Computed values

r2SCAN meta-GGA run on MgPd6Cu5 (space group Immm) finished: bare plasma frequency ωpl = 5.51 eV, vF,rms = 8.31 ×10⁵ m/s, product of resistivity and mean free path = 13.7 ×10⁻¹⁶ Ω m², lowest plasma frequency ωp = 5.41 eV, maximum plasma frequency = 5.62 eV, ρλ product along the best axis = 13.5 ×10⁻¹⁶ Ω m²
r2SCAN+rVV10 run on La2SnAs (space group #63) finished: ⟨ε2^inter⟩ (800–2500 nm) = 13
r2SCAN meta-GGA run on LaYNi2Ge2 (space group #164) finished: volume per atom = 19.9 Å^3/atom
r2SCAN meta-GGA run on MnCoGa2 (space group #123) finished: ε″ (interband, 0.5 eV) = 15, ε″ (interband, 0.75 eV) = 20, ε″ (interband, 1 eV) = 33, ε″ (interband, 1.25 eV) = 36, ε″ (interband, 1.5 eV) = 35, ε″ (interband, 2 eV) = 24